We ran DFT (r2SCAN) on monoclinic Ag2AuAl [C2/m] and found that its V_zz at the Ag nucleus is 2.70 ×10²¹ V/m², its electric field gradient asymmetry η at the silver nucleus is 0.72, its V_zz at the Al nucleus is -0.57 ×10²¹ V/m², its electric field gradient asymmetry η at the aluminum nucleus is 0.10, its Al quadrupolar coupling constant C_Q (absolute value) is 2.02 MHz and its highest Al NQR frequency is 0.604 MHz.
When CeRh2Si2 [I4/mmm] is calculated with DFT (r2SCAN), the V_zz at the Rh nucleus is -2.61 ×10²¹ V/m², the electric field gradient asymmetry η at the rhodium nucleus is 0.00, the V_zz at the Si nucleus is 1.40 ×10²¹ V/m² and the electric field gradient asymmetry η at the silicon nucleus is 0.00.
When Mg2Co3Ga5 [C2/c] is calculated with DFT (r2SCAN), the V_zz at the Mg nucleus is 1.69 ×10²¹ V/m², the electric field gradient asymmetry η at the magnesium nucleus is 0.29, the Mg quadrupolar coupling constant C_Q (absolute value) is 8.13 MHz and the highest Mg NQR frequency is 2.40 MHz.
We ran DFT (r2SCAN) on tetragonal SrMgAu5 [I-4m2] and found that its V_zz at the Sr nucleus is 0.12 ×10²¹ V/m², its electric field gradient asymmetry η at the strontium nucleus is 0.00, its Sr quadrupolar coupling constant C_Q (absolute value) is 0.860 MHz, its highest Sr NQR frequency is 0.143 MHz, its V_zz at the Mg nucleus is -1.25 ×10²¹ V/m² and its electric field gradient asymmetry η at the magnesium nucleus is 0.00.
When monoclinic CaYb(CN2)Cl2 [Cm] is calculated with DFT (r2SCAN), the V_zz at the Ca nucleus is 1.18 ×10²¹ V/m², the electric field gradient asymmetry η at the calcium nucleus is 0.76, the Ca quadrupolar coupling constant C_Q (absolute value) is 1.16 MHz, the highest Ca NQR frequency is 0.234 MHz, the V_zz at the Yb nucleus is 5.89 ×10²¹ V/m² and the electric field gradient asymmetry η at the ytterbium nucleus is 0.58.
We ran DFT (r2SCAN) on monoclinic LaC2AtO6 [C2/c] and found that its V_zz at the La nucleus is -11.9 ×10²¹ V/m², its electric field gradient asymmetry η at the lanthanum nucleus is 0.03, its La quadrupolar coupling constant C_Q (absolute value) is 59.4 MHz, its highest La NQR frequency is 12.7 MHz, its V_zz at the C nucleus is 2.71 ×10²¹ V/m² and its electric field gradient asymmetry η at the carbon nucleus is 0.33.
We ran DFT (r2SCAN) on orthorhombic TiRuP [Pnma] and found that its V_zz at the Ti nucleus is -2.37 ×10²¹ V/m², its electric field gradient asymmetry η at the titanium nucleus is 0.16, its Ti quadrupolar coupling constant C_Q (absolute value) is 14.1 MHz, its highest Ti NQR frequency is 3.02 MHz, its V_zz at the Ru nucleus is 3.30 ×10²¹ V/m² and its electric field gradient asymmetry η at the ruthenium nucleus is 0.11.
We ran DFT (r2SCAN) on tetragonal CaYAuGa [P4mm] and found that its V_zz at the Ca nucleus is -0.71 ×10²¹ V/m², its electric field gradient asymmetry η at the calcium nucleus is 0.00, its Ca quadrupolar coupling constant C_Q (absolute value) is 0.698 MHz, its highest Ca NQR frequency is 0.150 MHz, its V_zz at the Y nucleus is 2.08 ×10²¹ V/m² and its electric field gradient asymmetry η at the yttrium nucleus is 0.00.
We ran DFT (r2SCAN) on tetragonal ScMn12 [I-4m2] and found that its V_zz at the Sc nucleus is 0.37 ×10²¹ V/m², its electric field gradient asymmetry η at the scandium nucleus is 0.00, its Sc quadrupolar coupling constant C_Q (absolute value) is 1.96 MHz and its highest Sc NQR frequency is 0.419 MHz.
When cubic Np2C3 [I-43d] is calculated with DFT (r2SCAN), the V_zz at the C nucleus is -2.65 ×10²¹ V/m² and the electric field gradient asymmetry η at the carbon nucleus is 0.51.
We ran DFT (r2SCAN) on triclinic CsPb2GaF8 [P-1] and found that its V_zz at the Cs nucleus is 11.1 ×10²¹ V/m², its electric field gradient asymmetry η at the cesium nucleus is 0.33, its Cs quadrupolar coupling constant C_Q (absolute value) is 0.918 MHz, its highest Cs NQR frequency is 0.195 MHz, its V_zz at the Pb nucleus is -24.6 ×10²¹ V/m² and its electric field gradient asymmetry η at the lead nucleus is 0.28.
When orthorhombic Y2ZrS5 [Pnma] is calculated with DFT (r2SCAN), the V_zz at the Y nucleus is 3.58 ×10²¹ V/m², the electric field gradient asymmetry η at the yttrium nucleus is 0.80, the V_zz at the Zr nucleus is 4.31 ×10²¹ V/m², the electric field gradient asymmetry η at the zirconium nucleus is 0.97, the Zr quadrupolar coupling constant C_Q (absolute value) is 18.3 MHz and the highest Zr NQR frequency is 4.88 MHz.
We ran r2SCAN+rVV10 on Ni3Bi2Te2 [C2/m] and found that its V_zz at the Te nucleus is -10.2 ×10²¹ V/m² and its electric field gradient asymmetry η at the tellurium nucleus is 0.37.
We ran r2SCAN+rVV10 on trigonal RbHg2UCl6 [P-3m1] and found that its V_zz at the Rb nucleus is -4.86 ×10²¹ V/m², its electric field gradient asymmetry η at the rubidium nucleus is 0.00, its Rb quadrupolar coupling constant C_Q (absolute value) is 15.7 MHz, its highest Rb NQR frequency is 7.84 MHz, its V_zz at the Cl nucleus is 4.61 ×10²¹ V/m² and its electric field gradient asymmetry η at the chlorine nucleus is 0.18.
When monoclinic Ir3Te4Se2 [C2/m] is calculated with DFT (r2SCAN), the V_zz at the Se nucleus is 15.5 ×10²¹ V/m² and the electric field gradient asymmetry η at the selenium nucleus is 0.90.
We ran r2SCAN+rVV10 on C20H18I4N4O2 [P-1] and found that its V_zz at the O nucleus is -14.2 ×10²¹ V/m², its electric field gradient asymmetry η at the oxygen nucleus is 0.42, its O quadrupolar coupling constant C_Q (absolute value) is 8.77 MHz and its highest O NQR frequency is 2.55 MHz.
We ran DFT (r2SCAN) on monoclinic Ca8MgRh2 [C2/m] and found that its V_zz at the Mg nucleus is -0.69 ×10²¹ V/m², its electric field gradient asymmetry η at the magnesium nucleus is 0.10, its Mg quadrupolar coupling constant C_Q (absolute value) is 3.34 MHz, its highest Mg NQR frequency is 0.999 MHz, its V_zz at the Rh nucleus is -2.20 ×10²¹ V/m² and its electric field gradient asymmetry η at the rhodium nucleus is 0.07.
We ran DFT (r2SCAN) on tetragonal NdRuSi3 [I4mm] and found that its V_zz at the Ru nucleus is -2.36 ×10²¹ V/m², its electric field gradient asymmetry η at the ruthenium nucleus is 0.00, its Ru quadrupolar coupling constant C_Q (absolute value) is 26.3 MHz and its highest Ru NQR frequency is 7.88 MHz.
When monoclinic Ba8PdPtAg2 [P2/m] is calculated with DFT (r2SCAN), the V_zz at the Pd nucleus is -3.11 ×10²¹ V/m², the electric field gradient asymmetry η at the palladium nucleus is 0.12, the Pd quadrupolar coupling constant C_Q (absolute value) is 49.6 MHz, the highest Pd NQR frequency is 14.8 MHz, the V_zz at the Ag nucleus is 2.89 ×10²¹ V/m² and the electric field gradient asymmetry η at the silver nucleus is 0.76.
We ran DFT (r2SCAN) on hexagonal Bi2V3S6 [P6_3/mcm] and found that its V_zz at the Bi nucleus is 81.9 ×10²¹ V/m², its electric field gradient asymmetry η at the bismuth nucleus is 0.01, its Bi quadrupolar coupling constant C_Q (absolute value) is 836 MHz, its highest Bi NQR frequency is 139 MHz, its V_zz at the V nucleus is -4.54 ×10²¹ V/m² and its electric field gradient asymmetry η at the vanadium nucleus is 0.59.
We ran r2SCAN+rVV10 on monoclinic Rb3LaBr6 [P2_1/c] and found that its V_zz at the La nucleus is -1.50 ×10²¹ V/m², its electric field gradient asymmetry η at the lanthanum nucleus is 0.96, its La quadrupolar coupling constant C_Q (absolute value) is 7.49 MHz and its highest La NQR frequency is 1.45 MHz.
We ran DFT (r2SCAN) on orthorhombic Sr5Pd2Au2 [Cmce] and found that its V_zz at the Pd nucleus is -6.52 ×10²¹ V/m², its electric field gradient asymmetry η at the palladium nucleus is 0.32, its Pd quadrupolar coupling constant C_Q (absolute value) is 104 MHz and its highest Pd NQR frequency is 30.6 MHz.
When rhombohedral FeCoIr3 [R3m] is calculated with DFT (r2SCAN), the V_zz at the Fe nucleus is -2.62 ×10²¹ V/m², the electric field gradient asymmetry η at the iron nucleus is 0.00, the V_zz at the Co nucleus is -1.46 ×10²¹ V/m², the electric field gradient asymmetry η at the cobalt nucleus is 0.00, the Co quadrupolar coupling constant C_Q (absolute value) is 14.8 MHz and the highest Co NQR frequency is 3.17 MHz.
We ran DFT (r2SCAN) on monoclinic SrPt2InSn [P2_1/m] and found that its V_zz at the Sr nucleus is 2.80 ×10²¹ V/m², its electric field gradient asymmetry η at the strontium nucleus is 0.55, its Sr quadrupolar coupling constant C_Q (absolute value) is 20.6 MHz, its highest Sr NQR frequency is 3.35 MHz, its V_zz at the In nucleus is -6.68 ×10²¹ V/m² and its electric field gradient asymmetry η at the indium nucleus is 0.46.